{"formula": "CoFeO4", "sg": "P2/m", "case": "2D sheet, 2L", "xc": "optB88-vdW", "D(E) averaged from about 0.2 eV below to about 0.2 eV above EF [states/eV per atom]": 0.643, "spin polarisation of the electronic states near the Fermi level [%]": -78.68, "largest local spin magnetic moment μ_spin [Bohr magnetons]": 2.039}
{"formula": "SnHfS4", "sg": "Imma", "xc": "PET-MAD-S 1.6 (machine-learned potential)", "B0 [GPa]": 44}
{"formula": "NaMgF3", "sg": "Pnma", "case": "neutral F vacancy (3-fold site), 40-atom cell", "xc": "DFT (r2SCAN)", "total magnetization of the cell [Bohr magnetons]": 1, "largest local spin magnetic moment μ_spin [Bohr magnetons]": 0.019}
{"formula": "MoHfSi", "sg": "Pnma", "xc": "DFT (PBEsol)", "lattice parameter along the a axis [Å]": 6.909, "lattice parameter b [Å]": 3.461, "cell parameter along the c axis [Å]": 8.141, "mass density [g/cm3]": 10.32, "nearest-neighbor distance averaged over all atoms [Å]": 2.569, "min. internuclear distance [Å]": 2.497}
{"formula": "PbCa6Sr", "sg": "P4/mmm", "xc": "DFT (PBE)", "D(E) averaged from about 0.4 eV below to about 0.4 eV above EF [states/eV per atom]": 0.838}
{"formula": "CoAl (cobalt aluminide)", "sg": "R-3m", "case": "(11-20) slab, 4.1 Å thick film", "xc": "DFT (PBE)", "surface energy [J m⁻²]": 1.90}
{"formula": "MoP2 (molybdenum diphosphide)", "sg": "C2/m", "case": "(100) slab, 11.1 Å thick film", "xc": "DFT (PBE)", "D(E) averaged from about 0.2 eV below to about 0.2 eV above EF [states/eV per atom]": 0.378}
{"formula": "Sn2Ta2S6TeSe", "sg": "P3m1", "xc": "rVV10", "V/N [Å³/atom]": 23.4}